First-principles data

GeSb2Se2Te2 (R-3m) | PBEsol | E_form: 0.0 eV per atom
Ti2Si3C5 (P3m1), at 2 GPa | MACE-MPA-0 (machine-learned potential) | volume: 11 Å³/atom
LiCuGa2S4 (Fmm2) | PBE+D3(BJ) (remark: doubtful: it includes the strain energy of another functional's geometry) | total energy with respect to the I-4-ordered phase: 9.990 meV atom⁻¹
RhCu (Pm-3m), at 12 GPa | WC | electronic DOS in a window of about ±0.2 eV centered on the Fermi energy: 1.960 states/eV per atom | ⟨vF⟩: 2.722 10⁵ m/s